Calculated properties

| crystal | system | theory | remark | ¹⁷O quadrupole coupling constant (C_Q) [MHz] |
|---|---|---|---|---|
| low-density amorphous InGaZnO₄ (5.53 g/cm³) | O atom (bonded to 1 In and 2 Zn; 3.50 Å from the defect) at an O vacancy holding one H (charge -1; as H on metal; the missing O was bonded to 1 Ga and 3 Zn; nearest metals Zn at 2.0 Å, Ga at 2.2 Å, Zn at 2.5 Å, Zn at 2.5 Å and Zn at 2.7 Å) | HSE06 on r2SCAN geometries | such values missed their lab check; a learned potential made the glass; it may ionize in a larger cell; metals trap two of the electrons, and in HSE06 such forms are almost never as stable as charge +1; the sign means little, as η is near 1 | 4.76 |